DFT results

gaseous TeOCl⁻, singlet, anion of: chlorooxotellurium
functional: B2GP-PLYP-D3(BJ)//ωB97X-D3(BJ)
remark: a ground state's spin is unsure
electronic energy of the triplet relative to the singlet: 0.05 eV

gaseous FeH(CO)4⁺, singlet, cation of: tetracarbonylhydridoiron
functional: B2GP-PLYP-D3(BJ)//ωB97X-D3(BJ)
electronic energy of the triplet relative to the singlet: 0.36 eV

gaseous HfMe3⁻, singlet, anion of: trimethylhafnium
functional: B2GP-PLYP-D3(BJ)//ωB97X-D3(BJ)
electronic energy of the triplet relative to the singlet: 0.74 eV

gaseous IrOF3, name: trifluorooxoiridium
functional: ωB97M-V//ωB97X-D3(BJ)
electronic energy of the triplet relative to the singlet: 0.30 eV